First-principles data

1. reduced-density amorphous InGaZnO4 (ρ = 5.24 g cm⁻³), O atom (bonded to 2 In and 2 Zn; 3.83 Å from the defect) at an O vacancy (charge +2; the missing O was bonded to 1 In, 1 Ga and 1 Zn; nearest metals Zn at 2.2 Å, Ga at 3.0 Å, Zn at 3.4 Å, In at 3.4 Å and Zn at 3.4 Å): r2SCAN (remark: such values missed their lab check; a learned potential made the glass; the structure isn't a minimum in HSE06; includes a lasting rearrangement of the glass) NQCC C_Q for ¹⁷O 2.49 MHz, quadrupole asymmetry parameter η 0.86